First-principles data

[PW91] Li2AuNiO4 (space group I-4m2), (100) slab, thickness t = 10.8 Å: work function = 4.95 eV